compound, space group, system, method, remark, result, measured
La5Cu6(010) surface, Cmmm, -, DFT (r2SCAN), -, surface energy 0.64 J/m2, -
Ti5Hg2C3, R-3m, -, DFT (r2SCAN), -, bulk modulus 152 GPa, -
zinc-blende MgSe, F-43m, -, DFT (r2SCAN), -, density 3.26 g/cm³; cohesive energy 3.59 eV/atom, "MgSe (phase not stated): density = 4.21 g/cm³, cohesive energy = 662 kJ/mol (heats of formation)"
C15b HfNi5, -, -, "r²SCAN, at 300 K with vibrations", -, volume at 300 K with vibrations by r2SCAN 12.21 Å³ per atom, -
ErCoAl, Amm2, -, DFT (r2SCAN), 4f moments left out; the magnetic order is undecided, largest atomic moment 1.67 μB; magnetisation 0.15 T; size of the spin polarisation at Fermi level 24 %; lead of parallel spins over the best other order -1 meV per magnetic atom, "ErCoAl (MgZn2 type, P63/mmc): saturation moment per atom = 2.77 μB"
double perovskite barium indium niobate, -, -, DFT (r2SCAN), -, shear modulus 87 GPa; Young's modulus 221 GPa, -
In2Si2O7, C2/m, -, derived from r²SCAN and from AFQMC on cohesion (with the RPA's size correction), -, cohesive energy by AFQMC per volume 0.4693 eV/Å³, -
CrMoF6, R-3, -, r²SCAN+U, -, shear modulus 31 GPa; Young's modulus 70 GPa, -
MgAl10O16, R3m, "gap: HSE06, wavelength: 193, thickness: 500", "r²SCAN with independent particles and HSE06's gap, at 193 nm", -, "refractive index at 193 nm, if that lies below the direct gap 1.84; birefringence at 193 nm, if that lies below the direct gap 0.005", -
RbCu2VS4, Ama2, -, DFT (r2SCAN), -, density 3.54 g/cm³; energy above competing phases -19 meV/atom; cohesive energy 4.11 eV/atom, -
Cu2CdSiTeS3, Pmn21, -, DFT (r2SCAN), -, magnetic moment 0.00 μB/atom, -
Y3Ni6Zn5, Immm, "u: 0.1, j: 0.0, double counting: fixed, bands: r2scan, kelvin: 600", "r²SCAN+DMFT at 600 K with U = 0.1 eV, J = 0 eV and a fixed double counting, paramagnetic", -, "paramagnet's gap by DMFT 0.0 eV; mass enhancement by DMFT 1.00; electronic heat capacity coefficient γ by DMFT, per formula unit 18.3 mJ/(mol K²); paramagnet's largest lasting local moment along one axis by DMFT 0.03 μB; largest instantaneous local moment along one axis by DMFT 0.933 μB", -
LaIrO3, Pnma, -, AMSET (on r²SCAN's bands), -, mobility of electrons in the cell 4.2 cm²/(V s); mobility of holes in the cell 4.7 cm²/(V s), -
galena (PbS), Fm-3m, (100) surface, r²SCAN+rVV10, -, ionization potential 4.40 eV, PbS (Fm-3m): ionisation energy = 5 eV (photoemission threshold)
yttrium oxytelluride(105) surface, I4/mmm, -, DFT (r2SCAN), -, surface energy 0.83 J/m2, -
Mg3SeS2, P-3m1, -, "diffusion Monte Carlo on cohesion (with LDA's fixed nodes, against r²SCAN)", -, correction by diffusion Monte Carlo to the cohesive energy -0.03 eV per atom, -
Rb2LiVS4, Fddd, -, hybrid DFT (HSE06), -, calculated least direct gap 2.62 eV, -
Na4LiH5, Immm, -, DFT (r2SCAN), the crystal is unstable, energy to give off H2 1.02 eV per molecule, -
Fe3Ir(0001) surface, P-6m2, -, DFT (r2SCAN), -, surface energy 2.15 J/m2, -
AuSc3O6, Pbca, -, DFT (r2SCAN), -, shear modulus 58 GPa; Young's modulus 156 GPa, -
Sc3SiTe2, C2/m, -, DFT (r2SCAN), -, calculated band gap 0.00 eV, -
Sc6Ni2Pd, Immm, "double counting: fixed, bands: r2scan, kelvin: 600", r²SCAN+DMFT at 600 K with a fixed double counting, -, "magnetic ions' share of the states at the poorer edge of the gap by DMFT, taken as 0 if there is no gap or a wide band sets it 0.00 %", -
beta-tin monosulfide, -, -, AFQMC on cohesion (against r²SCAN+rVV10), -, correction by AFQMC to the cohesive energy -0.04 eV per atom, -
Y2Ru(110) surface, I4/mcm, -, DFT (r2SCAN), -, surface energy 1.13 J/m2, -